First-principles data

formula, system, functional, remark, "reaction energy relative to isolated adsorbed species, without coadsorbate interactions [eV]"
BCl2* → BCl* + Cl* on Ru(0001) already carrying 23.6 × 10¹⁴ B adatoms/cm², surface cell area 1.02 nm², rev-vdW-DF2, not checked against measurements; the surface itself rearranges; the layer has a lower arrangement that the search missed; the search may have missed a lower arrangement of the layer, -0.70
the reaction Mo(PhEt)* + O* → Mo(cyclo[C(CHCH3)CHCHCHCHCH])* + OH* on Mo(111), PhEt: ethylbenzene, r2SCAN+rVV10//rev-vdW-DF2, this method puts whole depositions too far uphill, 0.36